Computed values

At the phonons at Γ and the response to a field (r²SCAN) level, LuAgMgTe3 in R3m, no. 160 shows a static permittivity, as AMSET was given it of 19.5 and a polar phonon's effective energy of 17 meV.
At the phonons at Γ and the response to a field (r²SCAN) level, Ag3Sn2Si3P6 in I-43m (temperature: 900, bands: hse06, carriers: holes, doping: 19) shows a static permittivity, as AMSET was given it of 23.8 and a polar phonon's effective energy of 18 meV.
According to phonons at Γ and the response to a field (r²SCAN+rVV10), ordered Tl2SiTe2.5Se0.5 in P-1, no. 2 has a static permittivity, as AMSET was given it of 22.6 and a polar phonon's effective energy of 10 meV.
At the phonons at Γ and the response to a field (r²SCAN+rVV10) level, NaBiTeSe in F-43m shows a static permittivity, as AMSET was given it of 44.9 and a polar phonon's effective energy of 18 meV.